Computed values

Crystal; Space group; Method; Volume [Å³/atom]
As1 Li1 O4 Sr1; P63, #173; DFT (r2SCAN); 14
Bi1 Si1 Te3; R-3, #148; HSE06+D3; 31
Y3C12Sb2; P-3m1; rev-vdW-DF2; 14
C7 Li1 O2 Ti8; P-3m1, #164; DFT (r2SCAN); 10
Po1 Sn1; Fm-3m, #225; r²SCAN+rVV10; 34
Al4 Cu3 Si4; Ibam, #72; DFT (r2SCAN); 15
ordered Ge0.125Si0.875C; P3m1, #156; hybrid DFT (HSE06); 10
Ag3As11; Cm; DFT (r2SCAN); 25